Computed values

PET-OMAD-S (machine-learned potential) run on Cs3RbS2 (P-4m2) finished: volume = 41.5 Å³ per atom
rigid-ion Morse (force field) run on SnSi2O6 (C2) finished: volume = 14.8 Å³ per atom